crystal & case & theory & remark & result \\
\hline
gaseous SbCl2(NMe3) & name: dichloro(trimethylamine)antimony & ωB97M-V//ωB97X-D3(BJ) & not checked against measurements & AEA 1.68 eV \\
gaseous Fe(dmbd) & name: (2,3-dimethylbutadiene)iron & CCSD(T)//ωB97X-D3(BJ) & not checked against measurements; a ground state's spin is unsure; the ion may have a lower form & AEA 0.64 eV; first VDE of the corresponding monoanion 1.01 eV \\
gaseous Ni(CO)2 & name: dicarbonylnickel & ωB97M-V//ωB97X-D3(BJ) & the double hybrid and the other functionals disagree & AEA 0.46 eV \\
gaseous NiF(iPr-amd) & name: (N,N'-diisopropylacetamidinato)fluoronickel & B2GP-PLYP-D3(BJ)//ωB97X-D3(BJ) & not checked against measurements & AEA 1.58 eV \\
gaseous Cr(CO)3(N2) & name: tricarbonyl(dinitrogen)chromium & ωB97M-V//ωB97X-D3(BJ) & not checked against measurements & AEA 1.34 eV \\
gaseous MnEt(CO)4 & name: tetracarbonyl(ethyl)manganese & B2GP-PLYP-D3(BJ)//ωB97X-D3(BJ) & not checked against measurements & adiabatic electron affinity (rearranged anion) 1.97 eV; vertical detachment energy of the rearranged anion 3.06 eV \\
gaseous B(NH3) & name: ammineboron & r2SCAN-D4//ωB97X-D3(BJ) & not checked against measurements; the neutral has a lower form; this method's vertical and adiabatic electronic energies are in an impossible order, so at least one is poor & adiabatic electron affinity (anion is a weakly bound complex of fragments) 3.56 eV \\